crystal & symmetry & system & functional & remark & result \\
\hline
Ag2SnS2Te & #44 & - & PBEsol+D3(BJ)-ATM & - & formation energy -0.19 eV per atom \\
RaCrS2 & #129 & +1.5% isotropic strain within the (001) plane & PBEsol & - & magnetic moment 1.00 μB per atom \\
Cd4Be3S6Se & R3m & - & PET-OMat-S+D3(BJ) (machine-learned potential) & - & lowest optical phonon at the zone centre (negative if imaginary) 23.00 cm⁻¹ \\
YRh2Zn3 & #191 & - & HSE06 & - & calculated band gap 0.00 eV \\
WAu4 & I4/m & +1% uniaxial strain along [100] & r2SCAN & - & lattice constant c 4.157 Å; density 18.92 g/cm³; mean distance to the nearest neighbour 2.829 Å; shortest distance from W to its first shell of neighbours 2.838 Å; longest distance from W to its first shell of neighbours 2.897 Å; mean transverse strain -0.445 % \\
SrCu6F8 & #148 & under biaxial strain of +2.25% in the (0001) plane, other dimensions fixed & evGW0@r2SCAN & - & calculated smallest direct gap 1.958 eV \\
Ti2Fe & #227 & - & PBEsol & - & formation energy -0.24 eV per atom \\
Sr2Au6Sn & #12 & - & SOGGA11 & doubtful: it relaxed to a cell whose proportions differ from the given one's by over 8% & formation energy -0.47 eV per atom \\
C8H16N2O8S2 & #2 & - & HSE06+D3 & - & calculated band gap 4.78 eV \\
C11H6ClO3P & #2 & at 4.5 GPa & LDA & - & calculated band gap 1.98 eV \\
Bi2SbAsS6Se2 & #1 & - & HSE06 & - & volume 31.1 Å³ per atom \\
Pd5Bi & #67 & uniaxial [100] strain of +1.5% & r2SCAN-L & - & density of states within about 0.4 eV of the Fermi level 0.753 states/eV per atom \\